Computed values

At the PBEsol level, cubic In2 O1 (Pn-3m) shows a volume of 21.0 Å³/atom.